First-principles data

Within HSE06 on r2SCAN geometries, an H on metal at interstitial H (charge -1) in amorphous In-Ga-Zn oxide (In:Ga:Zn = 3:1:2) (remark: such values missed their lab check, which had only other elements; a learned potential made the glass; some sites aren't minima in HSE06; some sites include a lasting rearrangement of the glass; most sites probably have a lower form) is found to have a size of the quadrupole coupling C_Q of ²H (mean over 28 sites) of 0.058 MHz, a size of the quadrupole coupling C_Q of ²H (lowest of 28 sites) of 0.028 MHz, a size of the quadrupole coupling C_Q of ²H (highest of 28 sites) of 0.079 MHz, a scatter (1σ) of the size of the quadrupole coupling C_Q of ²H (over 28 sites) of 0.014 MHz and a size of the quadrupole coupling C_Q of ²H (mean over the 3 sites where it's bonded to 2 In) of 0.056 MHz.
Within LAK on r2SCAN geometries, a hydroxyl's H at two interstitial H from a split H2 (charge 0) in amorphous In-Zn oxide (In:Zn = 2:1) (remark: such values missed their lab check, which had only other elements; a learned potential made the glass) is found to have a size of the quadrupole coupling C_Q of ²H (mean over 4 sites) of 0.212 MHz, a size of the quadrupole coupling C_Q of ²H (lowest of 4 sites) of 0.167 MHz, a size of the quadrupole coupling C_Q of ²H (highest of 4 sites) of 0.270 MHz and a scatter (1σ) of the size of the quadrupole coupling C_Q of ²H (over 4 sites) of 0.043 MHz.
A hydroxyl's H at interstitial H (charge +1) in reduced-density amorphous InGaZnO4 (ρ = 5.24 g cm⁻³) was studied in LAK on r2SCAN geometries (remark: such values missed their lab check, which had only other elements; a learned potential made the glass; some sites aren't minima in HSE06; some sites include a lasting rearrangement of the glass), where its size of the quadrupole coupling C_Q of ²H (mean over the 5 sites where its O is bonded to 1 In and 1 Ga) equals 0.274 MHz and its size of the quadrupole coupling C_Q of ²H (mean over the 3 sites where its O is bonded to 3 Zn) equals 0.270 MHz.
An H on metal at an O vacancy holding two H (charge 0) in amorphous indium gallium zinc oxide with an atomic ratio of In:Ga:Zn = 3:1:1 was studied in LAK on r2SCAN geometries (remark: such values missed their lab check, which had only other elements; a learned potential made the glass; some sites aren't minima in HSE06; some sites include a lasting rearrangement of the glass), where its size of the quadrupole coupling C_Q of ²H (mean over 16 sites) equals 0.067 MHz, its size of the quadrupole coupling C_Q of ²H (lowest of 16 sites) equals 0.050 MHz, its size of the quadrupole coupling C_Q of ²H (highest of 16 sites) equals 0.090 MHz, its scatter (1σ) of the size of the quadrupole coupling C_Q of ²H (over 16 sites) equals 0.012 MHz, its size of the quadrupole coupling C_Q of ²H (mean over the 3 sites where it's bonded to 1 In and 1 Ga) equals 0.079 MHz and its size of the quadrupole coupling C_Q of ²H (mean over the 6 sites where it's bonded to 1 In and 1 Zn) equals 0.064 MHz.